Pb2MgSnTe4 in R3m, +2% biaxial strain in the (11-20) plane by r2SCAN meta-GGA => lowest Γ-point phonon frequency excluding acoustic modes (imaginary reported as negative) 29.59 cm^-1
Na2HfSO6 in R-3 by DFT (PBEsol) => polycrystalline shear modulus in the Voigt-Reuss-Hill approximation 97.95 GPa, modulus of elasticity (Hill average) 247.6 GPa, elastic stiffness constant C11 318.7 GPa, elastic stiffness constant C12 111.3 GPa, elastic stiffness constant C13 102.7 GPa
ordered CaSn0.5Ge0.5Se2 in P2/m, -2.25% biaxial strain parallel to (001) by HSE06 hybrid DFT (remark: without LO-TO splitting) => maximum zone-center phonon frequency (no LO-TO splitting) 228 cm^-1
Pb2Zn2BiSbF2 in P4mm by DFT (PBEsol) => formation energy per atom -0.79 eV atom⁻¹
LaAl2Si2 in P-3m1 by DFT (PBEsol) => D(E) averaged from about 0.2 eV below to about 0.2 eV above EF 0.385 states/eV per atom
ordered BeCdZn0.5Hg0.5S3 in Cm by DFT (PBEsol) (remark: doubtful) => εs 10.8
Sr3Sc2O6 in I4/mmm by HSE06 hybrid DFT => computed electronic band gap 4.05 eV
GaPOTeSe2 in P1 by TM => hole effective mass mh* harmonically averaged over directions 0.956 m_0
Zr2Cu4ZnAl in P-3m1, in the unit cell of Zr2Ni4ZnAl by r2SCAN meta-GGA => bulk resistivity at room temperature 31.9 μΩ cm
ordered In0.5Ga0.5Se in Cm by DFT (PBEsol) => formation energy per atom -0.45 eV atom⁻¹
TaTiCo6 in P4/mmm by HSE12s+SOC => D(E) averaged from about 0.2 eV below to about 0.2 eV above EF 0.200 states/eV per atom
La2CuAsS5 in Ima2 by HSE06 hybrid DFT => density ρ 5.037 g/cm^3, average nearest-neighbor distance 2.401 Å, lattice parameter a 13.08 Å, lattice constant b 7.534 Å, lattice constant c 7.716 Å, mean distance d_avg of the 4 nearest atoms from the As site 2.477 Å
AuLi4 in I4/mmm, in the unit cell of AuMg4 by DFT (PBEsol) (remark: without LO-TO splitting) => maximum zone-center phonon frequency (no LO-TO splitting) 363 cm^-1
Mg2CdHg4S7 in R3m, +1% biaxial strain in the (0001) plane by r2SCAN meta-GGA => lowest Γ-point phonon frequency excluding acoustic modes (imaginary reported as negative) 17.11 cm^-1
BaAu3Ag2 in P6/mmm by vdW-DF2 => D(E) averaged from about 0.2 eV below to about 0.2 eV above EF 0.505 states/eV per atom
B4PAs2Sb in R3m, +1% biaxial strain parallel to (11-20) by r2SCAN meta-GGA => elastic strain energy 3.045 meV per atom, half-trace of the in-plane stress tensor (compression negative) 3.362 GPa
FeIrSi8 in Cmmm by SevenNet-0 (machine-learned potential) => lowest Γ-point phonon frequency excluding acoustic modes (imaginary reported as negative) 54.39 cm^-1
LaYCo in Immm, under 6 GPa pressure by r2SCAN meta-GGA (remark: doubtful: the average over energy may be far from the value at the Fermi level itself, and can even change the other way) => D(E) averaged from about 0.2 eV below to about 0.2 eV above EF 0.809 states/eV per atom
Co9Ni2Ir in P-62m by r2SCAN+rVV10 => formation energy per atom -0.02 eV atom⁻¹
Pb2Zn3STe4 in R3m by DFT (PBEsol) (remark: doubtful: the gap is so narrow that the bands may be inverted) => hole effective mass mh* harmonically averaged over directions 0.313 m_0
Li5AgCu4 in Cmmm by r2SCAN+SOC (remark: doubtful: it includes the strain energy of another functional's geometry) => formation energy per atom -0.02 eV atom⁻¹
NiWF6 in R-3 by HSEsol => computed electronic band gap 1.94 eV
ordered VS1.5Se0.5 in Pm by r2SCAN meta-GGA => net magnetic moment μ 0.35 μB/atom
WMn2Ga in Fm-3m by MACE-MPA-0 (machine-learned potential) => average volume per atom 13.2 A^3/atom